Simulation summary

hydroxylated rutile SnO2(110) with 4.7 terminal and 4.7 bridging OH groups per nm², reaction O-H* + Sn(OMe)4 → O-Sn(OMe)3* + MeOH (first ligand exchange), 1.29 nm² cell / transition-state theory on rev-vdW-DF2//r²SCAN+rVV10 (remark: r2SCAN+rVV10 missed its lab check on barriers; a barrierless path may exist; a lower path may exist; other bonds change too; sensitive to the slab's thickness; the products lie above the transition state) / log10 of the rate constant in s⁻¹ from the adsorbed state at 100 °C 6.8 / log10 of the rate constant in s⁻¹ from the adsorbed state at 200 °C 8.1 / log10 of the rate constant in s⁻¹ from the adsorbed state at 300 °C 8.9 / log10 of the rate constant in s⁻¹ from the adsorbed state at 400 °C 9.5
clean vicinal Si(001)-2×1 with rebonded SB steps, reaction C2H2(g) → C2H2* (addition to dangling bonds; one C atom bonds to each site) at two neighbouring rebonded atoms at a step's foot (bare Si and bare Si), 4.73 nm² cell / transition-state theory on RPBE//r²SCAN+rVV10 (remark: r2SCAN+rVV10 missed its lab check on barriers; a barrierless path may exist; a higher saddle may lie on the way; a lower path may exist; a structure isn't fully relaxed; its electronic state is in doubt; the saddle may be that of another motion; the steps were kept buckled, though a level form with spins is lower in some methods; the surface has already gained unpaired spins) / log10 of the rate constant in s⁻¹ from the adsorbed state at 400 °C -0.5 / log10 of the rate constant in s⁻¹ from the adsorbed state at 600 °C 3.0 / log10 of the rate constant in s⁻¹ from the adsorbed state at 800 °C 5.2 / log10 of the rate constant in s⁻¹ from the adsorbed state at 1000 °C 6.8
Ge(111), with one H on each top Ge atom, etch step (*Ge)GeCl3 + HF(g) + H2O(g) → *GeH + GeCl3F(g) + H2O(g) (HF breaking the last Ge-Ge back bond, with H2O as the proton's relay), 1.25 nm² cell / transition-state theory on RPBE//r²SCAN+rVV10 (remark: r2SCAN+rVV10 missed its lab check on barriers) / log10 of the rate constant in s⁻¹ for reaction from the adsorbed state at 25 °C -29.1
OH-terminated α-cristobalite SiO2(101) with 4.9 OH nm⁻² as single silanols, reaction Al-O-H* + Zr(NMe2)4 → Al-O-Zr(NMe2)3* + HNMe2 (next cycle's ligand exchange; following O-H* + AlMe3 → O-AlMe2* + CH4 and then O-AlMe2* + H2O → O-AlMe(OH)* + CH4 and then O-AlMe(OH)* + H2O → O-Al(OH)2* + CH4; the grafted Al is bonded to one O and one OH of the surface), 1.63 nm² cell / transition-state theory on r²SCAN+rVV10 (remark: this method missed its lab check on barriers; a lower path may exist; other bonds change too; the products lie above the transition state; the starting surface has a lower form) / log10 of the rate constant (s⁻¹) for reaction from the adsorbed state at 100 °C 7.1 / log10 of the rate constant (s⁻¹) for reaction from the adsorbed state at 200 °C 8.4 / log10 of the rate constant (s⁻¹) for reaction from the adsorbed state at 300 °C 9.3 / log10 of the rate constant (s⁻¹) for reaction from the adsorbed state at 400 °C 9.9
otherwise hydrogen-terminated Si(110) surface, reaction PH2* + H* → PH* + H2(g) (elimination from an adsorbed fragment; the group's H leaves with the other site's H) at two bonded surface atoms (Ge-PH2 and Ge-H), 1.25 nm² cell / transition-state theory on RPBE//r²SCAN+rVV10 (remark: not checked against measurements) / base-10 logarithm of the rate constant in s⁻¹ for crossing the activation barrier at 400 °C 0.3 / base-10 logarithm of the rate constant in s⁻¹ for crossing the activation barrier at 600 °C 3.5 / base-10 logarithm of the rate constant in s⁻¹ for crossing the activation barrier at 800 °C 5.5 / base-10 logarithm of the rate constant in s⁻¹ for crossing the activation barrier at 1000 °C 6.9
hydroxylated (0001) surface of hexagonal La2O3 with 10.0 OH groups per nm², reaction O-H* + AlMe3 → O-AlMe2* + CH4 (first ligand exchange), 1.20 nm² cell / transition-state theory on RPBE//r²SCAN+rVV10 (remark: r2SCAN+rVV10 missed its lab check on barriers) / log10 of the rate constant in s⁻¹ from the adsorbed state at 100 °C 1.8 / log10 of the rate constant in s⁻¹ from the adsorbed state at 200 °C 4.1 / log10 of the rate constant in s⁻¹ from the adsorbed state at 300 °C 5.5 / log10 of the rate constant in s⁻¹ from the adsorbed state at 400 °C 6.5
β-Si3N4(0001) terminated with 6.0 NH2 and 6.0 NH groups per nm², reaction N-H* + Mn(iPr-amd)2 → N-Mn(iPr-amd)* + HiPr-amd (first ligand exchange; iPr-amd = N,N'-diisopropylacetamidinato), 1.50 nm² cell / transition-state theory on HSE06-D3(BJ)//r²SCAN+rVV10 (remark: r2SCAN+rVV10 missed its lab check on barriers; a higher saddle may lie on the way; the products lie above the transition state) / log10 of the rate constant in s⁻¹ from the adsorbed state at 100 °C 7.4 / log10 of the rate constant in s⁻¹ from the adsorbed state at 200 °C 8.5 / log10 of the rate constant in s⁻¹ from the adsorbed state at 300 °C 9.3 / log10 of the rate constant in s⁻¹ from the adsorbed state at 400 °C 9.8
fluorine-passivated α-Al2O3(0001) with 10.2 fluorine atoms per nm², ligand transfer F* + AlH(CH3)2 → H* + AlF(CH3)2, which hands H to a top Al atom (originally bonded to 2 O and 2 F), 1.37 nm² cell / transition-state theory on rev-vdW-DF2//r²SCAN+rVV10 (remark: r2SCAN+rVV10 missed its lab check on barriers; a higher saddle may lie on the way; a lower path may exist; the products lie above the transition state; the saddle may be that of another motion; the starting site has a lower form) / log10 of the rate constant (s⁻¹) from the adsorbed state at 150 °C 9.7 / log10 of the rate constant (s⁻¹) from the adsorbed state at 250 °C 10.2 / log10 of the rate constant (s⁻¹) from the adsorbed state at 350 °C 10.5